With DFT-r2SCAN, we obtain for TiZr$_2$Si (P4$_2$/n, #86) a ΔH$_f$ of -0.51 eV atom⁻¹.
With DFT-r2SCAN, we obtain for SrCu2Te2 (Pnma) a ΔH$_f$ of -0.80 eV atom⁻¹.
Calculations on Sc$_6$C$_3$Sb$_2$HF (P3m1, #156) with DFT-r2SCAN yield a ΔH$_f$ of -1.19 eV atom⁻¹.
Calculations on Ag3PrSe3 (P-31m, #162) with r²SCAN+rVV10 yield a ΔH$_f$ of -0.84 eV atom⁻¹.
Calculations on Th2SnO5 (P4/nmm) with DFT-r2SCAN yield a ΔH$_f$ of -3.47 eV atom⁻¹.
With r²SCAN+rVV10, we obtain for Nb$_5$Sn$_6$S$_{16}$ (Cm, #8) a ΔH$_f$ of -0.92 eV atom⁻¹.
Calculations on Sn$_4$Sc$_{18}$N$_{17}$ (P$\bar{3}$m1, #164) with r²SCAN+rVV10 yield a ΔH$_f$ of -1.99 eV atom⁻¹.
With DFT-r2SCAN, we obtain for HfSc$_2$O$_5$ (Cmc2$_1$, #36) a ΔH$_f$ of -3.84 eV atom⁻¹.
With r²SCAN+rVV10, we obtain for Sc2FeSi (F-43m) a ΔH$_f$ of -0.19 eV atom⁻¹.
Experiment gives Ni2O3 (phase not stated) a formation enthalpy of -489.5 kJ/mol. With r²SCAN+U, we obtain for Ni2O3 (C2/m) a ΔH$_f$ of -0.90 eV atom⁻¹.
With r²SCAN+U, we obtain for GaFeSr$_3$O$_6$ (Cmmm, #65) a ΔH$_f$ of -2.64 eV atom⁻¹.
Calculations on AlYI$_2$Br$_4$ (P$\bar{1}$, #2) with r²SCAN+D4 yield a ΔH$_f$ of -1.51 eV atom⁻¹.
Calculations on VTiHf$_2$Te$_2$ (P4mm, #99) with r²SCAN+D4 yield a ΔH$_f$ of -0.50 eV atom⁻¹.
Calculations on ZnCa$_3$Ge$_3$ (C2/m, #12) with DFT-r2SCAN yield a ΔH$_f$ of -0.67 eV atom⁻¹.
With DFT-r2SCAN, we obtain for Y4AlSi3 (I4/mcm) a ΔH$_f$ of -0.73 eV atom⁻¹.
Calculations on CaLaTa4N8 (Amm2) with DFT-r2SCAN yield a ΔH$_f$ of -1.44 eV atom⁻¹.
With DFT-r2SCAN, we obtain for Cd3Al7B12 (P31m) a ΔH$_f$ of -0.01 eV atom⁻¹.
Calculations on Sc$_7$GaAs$_8$O$_{32}$ (Fmm2, #42) (treated as non-magnetic) with DFT-r2SCAN yield a ΔH$_f$ of -2.34 eV atom⁻¹.
Calculations on Ba2Pa2O7 (Fd-3m) with r²SCANh yield a ΔH$_f$ of -3.69 eV atom⁻¹.
Calculations on Ir$_2$Cr$_3$KS$_8$ (C2/m, #12) with DFT-r2SCAN yield a ΔH$_f$ of -0.89 eV atom⁻¹.
With DFT-r2SCAN, we obtain for Sn$_2$Ga$_2$Ir$_4$Cs (I4/mmm, #139) a ΔH$_f$ of -0.26 eV atom⁻¹.
Calculations on WBAs (Cmcm, #63) with DFT-r2SCAN yield a ΔH$_f$ of -0.01 eV atom⁻¹.
Calculations on Ti$_8$Ga$_7$AgO$_{28}$ (P1, #1) with DFT-HSE06 yield a ΔH$_f$ of -2.41 eV atom⁻¹.
With DFT-r2SCAN, we obtain for PaDyO$_4$ (Fd$\bar{3}$m, #227) a ΔH$_f$ of -4.02 eV atom⁻¹.
With r²SCAN+rVV10, we obtain for LiAsTeO$_6$ (R3, #146) a ΔH$_f$ of -1.34 eV atom⁻¹.
With DFT-r2SCAN, we obtain for Sn$_2$Ta (Fddd, #70) a ΔH$_f$ of 0.01 eV atom⁻¹.
Calculations on AlMgTbTe$_4$ (Pnma, #62) with r²SCAN+rVV10 yield a ΔH$_f$ of -1.07 eV atom⁻¹.
Calculations on GaTlK$_2$Te$_4$ (I$\bar{4}$2m, #121) with r²SCAN+rVV10 yield a ΔH$_f$ of -0.74 eV atom⁻¹.
Calculations on chalcopyrite CuBSe$_2$ with r²SCANh yield a ΔH$_f$ of -0.23 eV atom⁻¹.
With DFT-r2SCAN, we obtain for CaTaSiO4N (C2/c) a ΔH$_f$ of -2.74 eV atom⁻¹.
Calculations on TiFeN$_2$ (I4$_1$/amd, #141) with DFT-r2SCAN yield a ΔH$_f$ of -0.98 eV atom⁻¹.
With r²SCAN+rVV10, we obtain for Al$_{12}$Cd$_4$BaSe$_9$S$_{12}$ (Cm, #8) a ΔH$_f$ of -1.12 eV atom⁻¹.